| crystal | symmetry | case | theory | remark | substitution energy [eV] |
|---|---|---|---|---|---|
| calcium tin fluoride CaSnF6 | Fm-3m, cubic | Ga incorporated on the Sn sublattice (Ga_Sn), 1 of 4 replaced | PBEsol | - | 3.1 |
| SnPt3S4Se4 | P-3m1 | Cl substituting for S (site 1 of 2), 1 in 16 | PET-MAD-S 1.6 (machine-learned potential) | doubtful: it includes the strain energy of another functional's geometry | 0.4 |
| Cd2HgSeTe2 | P3m1, trigonal | Sb incorporated on the Se sublattice (Sb_Se) (site 1 of 2), 1 of 6 replaced | TM | doubtful: it includes the strain energy of another functional's geometry | 2.0 |
| PtNi2Cu5 intermetallic | Pbam, orthorhombic | Ag incorporated on the Ni sublattice (Ag_Ni), 1 of 8 replaced | PBEsol | - | 0.4 |
| Nb5Ru | C2/m | Ta substituting for Nb (site 1 of 3), 1 in 20 | PBEsol | - | -0.1 |
| LaIrSiN | P4/nmm, tetragonal | C incorporated on the N sublattice (C_N), 1 of 8 replaced | HSE06 | - | 2.4 |
| potassium gold manganese bromide K2AuMnBr6 | P-1, triclinic | Cs incorporated on the K sublattice (Cs_K), 1 of 6 replaced | PBEsol | - | -0.3 |
| pyrite-type SiN2 | - | Co incorporated on the Si sublattice (Co_Si), 1 of 16 replaced | r2SCAN | - | 3.1 |
| scandium hafnium nitride ScHfN2 | P4/mmm, tetragonal | Bi incorporated on the Hf sublattice (Bi_Hf), 1 of 8 replaced | PBEsol | - | 7.4 |
| In5Ga3P5Sb3 | P1, triclinic | Cd incorporated on the Ga sublattice (Cd_Ga) (site 2 of 3), 1 of 6 replaced | LDA | doubtful: it includes the strain energy of another functional's geometry | 0.9 |
| Ni2SiO4 (nickel orthosilicate) | Fd-3m, cubic | Cu incorporated on the Ni sublattice (Cu_Ni), 1 of 8 replaced | BEEF-vdW | doubtful: it includes the strain energy of another functional's geometry | 0.9 |
| Mg3YRhNi7 | R3m | Au substituting for Rh, 1 in 4 | r2SCAN | - | 0.0 |
| Bi4As2S3 | P-3m1, trigonal | Te incorporated on the As sublattice (Te_As), 1 of 8 replaced | rVV10 | - | 0.0 |
| Ca2Ga2O5 | Ima2 | C substituting for O (4-fold site), 1 in 20 | PBEsol | - | 8.2 |
| Y2ZrPd9 | P4/mmm | Pt substituting for Pd (site 4 of 4), 1 in 18 | r2SCAN+D3(BJ)-ATM+SOC | doubtful: it includes the strain energy of another functional's geometry | -0.3 |
| barium tantalum ruthenium oxide Ba2TaRuO6 | P4/mmm, tetragonal | P incorporated on the O sublattice (P_O) (next to 2 Ta), 1 of 24 replaced | HSE06 | - | 8.3 |
| Mg6Rh2Pt intermetallic | P-3m1, trigonal | Ni incorporated on the Rh sublattice (Ni_Rh), 1 of 8 replaced | LDA | doubtful: it includes the strain energy of another functional's geometry | 1.0 |
| magnesium cadmium mercury telluride MgCd2Hg4Te7 | P1, triclinic | In incorporated on the Hg sublattice (In_Hg) (site 2 of 4), 1 of 8 replaced | MACE-MPA-0 (machine-learned potential) | - | -0.1 |
| LaScGa2 intermetallic | P4/mmm, tetragonal | Ba incorporated on the La sublattice (Ba_La), 1 of 8 replaced | r2SCAN | - | 0.9 |
| Au2Cu2Sn | P4/mbm | Sb substituting for Sn, 1 in 6 | SOGGA | doubtful: it includes the strain energy of another functional's geometry | 0.5 |
| Ba3SiO5 (tribarium silicate) | P-43m, cubic | Bi incorporated on the Si sublattice (Bi_Si), 1 of 4 replaced | r2SCAN | - | 8.2 |
| scheelite-type lutetium orthovanadate | I4_1/a, tetragonal | Ba incorporated on the Lu sublattice (Ba_Lu), 1 of 4 replaced | PBEsol | - | 4.6 |
| magnesium thallium tin sulfide MgTl2SnS4 | I-42m, tetragonal | Bi incorporated on the Sn sublattice (Bi_Sn), 1 of 4 replaced | r2SCAN+rVV10 | doubtful: it includes the strain energy of another functional's geometry | 1.8 |
| Pt7Cu2 | P-31m | Au substituting for Cu, 1 in 6 | HSE06 | doubtful: it includes the strain energy of another functional's geometry | 0.8 |
| lead zirconium titanium oxide Pb3Zr2TiO9 | Amm2, orthorhombic | Ta incorporated on the Zr sublattice (Ta_Zr), 1 of 4 replaced | PET-OMAD-S+D3(BJ) (machine-learned potential) | - | 1.3 |
| indium gallium aluminum phosphide InGa4Al3P8 | P-42m, tetragonal | S incorporated on the P sublattice (S_P) (next to 1 Al, 2 Ga and 1 In), 1 of 16 replaced | PBEsol | - | 0.2 |
| ST12 germanium | - | substitutional Ag (Ag_Ge) (site 1 of 2), 1 of 48 replaced | HSE06 | doubtful: it includes the strain energy of another functional's geometry | 2.1 |
| Sn2PtS2Se4 | P3m1, trigonal | P incorporated on the S sublattice (P_S) (next to 3 Pt), 1 of 8 replaced | rVV10 | - | 0.6 |
| In2Ga3Al3Sb8 | P1 | As substituting for Sb (site 6 of 8), 1 in 16 | HSE06 | doubtful: it includes the strain energy of another functional's geometry | -0.2 |
| MgLa5Sc2 intermetallic | I4mm, tetragonal | Mn incorporated on the Mg sublattice (Mn_Mg), 1 of 4 replaced | PBEsol | - | 1.3 |
| CaRu4Sn6 intermetallic | I-42m, tetragonal | Al incorporated on the Sn sublattice (Al_Sn) (site 1 of 2), 1 of 18 replaced | PBEsol | - | 0.4 |
| chalcopyrite cadmium tin phosphide | I-42d, tetragonal | Ga incorporated on the Cd sublattice (Ga_Cd), 1 of 8 replaced | r2SCAN | - | 0.4 |